Computed values

1. amorphous SiO<sub>2</sub> with a surface OH density of 4.1 nm⁻², band of the torsion of CH3 bonded to N (mixed with the rock of CH3 bonded to N; one mode per cell) at the reacting site before the step O-H* + O-Hf(C5H5)(NMe2)2* → (O)2Hf(C5H5)(NMe2)* + HNMe2 (earlier: HfCp(NMe2)3 binds at O-H and loses NMe2 as HNMe2), 1.5 nm² cell: r2SCAN+rVV10 (remark: one small patch, and a learned potential made the glass) contribution of the assigned motion to the band 51 %
2. the gas-phase dissociation FeBr2(CO)2 → FeBr(CO)2 + Br: PBE0-D3(BJ)//ωB97X-D3(BJ) (remark: not checked against measurements; a ground state's spin is unsure) 0 K bond dissociation energy 2.71 eV
3. the gas-phase ion-pair formation e⁻ + Pt(CO)2(NCMe) → Pt(CO)(NCMe)⁻ + CO⁺ + e⁻, NCMe: acetonitrile: PBE0-D3(BJ)//ωB97X-D3(BJ) (remark: not checked against measurements) thermodynamic energy threshold E<sub>thr</sub> at 0 K 14.20 eV
4. amorphous In-Zn mixed oxide with a molar In-to-Zn ratio of 1:1, O atom (bonded to 3 In at 2.06 to 2.14 Å), defect-free, quenched sample 2: HSE06 on r2SCAN geometries (remark: such values missed their lab check; a learned potential made the glass) nuclear quadrupole coupling constant C_Q of ¹⁷O 5.18 MHz
5. β-Si<sub>3</sub>N<sub>4</sub> (0001) with surface densities of 6.0 nm⁻² for NH<sub>2</sub> and 6.0 nm⁻² for NH, F atom (in F5Mo; bonded to Mo; F-Mo 1.91 Å) of the adsorbed product of the step N-H* + MoF6 → N-MoF5* + HF, coverage 0.67 per nm²: r2SCAN ΔSCF on r2SCAN+rVV10 geometries (remark: not checked against measurements; the product may have lower forms; less sure, as electrons probably drifted into a level that the hole pulls down) ΔBE(F 1s) vs. F bonded to Mo in MoF<sub>6</sub>(g) -6.38 eV, screening term in ΔE<sub>B</sub>(F 1s) relative to Mo-bound F in MoF<sub>6</sub>(g) -1.18 eV
6. hydroxylated (0001) surface of α-Al<sub>2</sub>O<sub>3</sub> with a bridging OH density of 15.3 nm⁻², Ti atom (in Cl2Ti; bonded to 2 Cl, and to 3 O of the surface) of the adsorbed product of the step O-H* + O-TiCl3* → (O)2TiCl2* + HCl (earlier: TiCl4 binds at O-H and loses Cl as HCl), coverage 0.73 per nm²: r2SCAN on r2SCAN+rVV10 geometries (remark: the product may have lower forms; less sure, as electrons probably drifted into a level that the hole pulls down) Ti Bader charge (core-hole state, incl. hole charge) 1.93 e, adsorbate's uptake of Bader electrons in response to core ionisation (overstates the charge transfer) 0.75
7. single gas-phase pair of neutral O and Pd atoms, lowest electronic state found, head-on collision, by centre-of-mass energy: scalar-relativistic LDA (remark: not checked against measurements) r<sub>min</sub> at 1000 eV 0.4498 angstrom, r<sub>min</sub> at 3000 eV 0.2926 angstrom
8. monoclinic tetraboron carbide (B<sub>4</sub>C) (#8), Si<sub>i</sub> center, with the pure elements as reservoirs: HSE06 hybrid DFT (remark: a lower state may be missing; not checked against measurements) defect formation energy at the valence band maximum (q = +4) 2.85 eV, defect formation energy at the valence band maximum (q = +2) 4.30 eV, defect formation energy at the valence band maximum (q = -1) 8.18 eV